First-principles data

wurtzite BP | DFT-r2SCAN | shear modulus (Hill average): 174.0 GPa | Young's modulus (Hill average): 389.2 GPa | elastic constant C11: 426.8 GPa | elastic constant C12: 57.77 GPa | elastic constant C13: 20.99 GPa; vs lab value: BP (F-43m): shear modulus 136 GPa, Young's modulus 324 GPa
WMoSe2Te2 [P3m1], -2.4% uniaxial strain along [1-100], other dimensions held | PBE+D3(BJ) | mean distance to the nearest neighbour: 2.582 Å | shortest distance from Te to its first shell of neighbours: 2.692 Å | longest distance from Te to its first shell of neighbours: 2.714 Å
tetragonal K2NaCl3 [I4/mmm], -1% biaxial strain in the (001) plane | DFT-PBE | volume: 28.8 Å³/atom
tetragonal WMoN [I4_1md] | PET-MAD-S 1.6 (machine-learned potential) | volume: 12.0 Å³/atom
rhombohedral ScInN2 [R-3m] | PET-MAD-S 1.6+D3(BJ) (machine-learned potential) | elastic constant C44: 95.52 GPa
monoclinic HfNb2TiC4 [C2/m], +2.4% biaxial strain in the (001) plane | DFT-PBEsol | volume: 11.4 Å³/atom
trigonal CuZn2O3 [P3m1], P3m1 order with 17% unlike pairs | SevenNet-0 (machine-learned potential) | volume: 12.1 Å³/atom
Sr2HfZrN4 [C2/m], +1.5% uniaxial strain along [100] | vdW-DF-C09 | energy relative to the unstrained cell: 3.210 meV/atom | uniaxial stress, positive in tension: 4.832 GPa